First-principles data

* monoclinic HfO2 in P21/c, carbon incorporated on the oxygen sublattice complexed with an oxygen vacancy (C_O–V_O): DFT-HSE06 metastable ε(+5/+4) − E_v 2.21 eV, metastable E_c − ε(+5/+4) 3.48 eV, metastable ε(+4/+3) − E_v 2.54 eV, metastable E_c − ε(+4/+3) 3.15 eV, metastable ε(+3/+2) − E_v 2.69 eV, metastable E_c − ε(+3/+2) 3.00 eV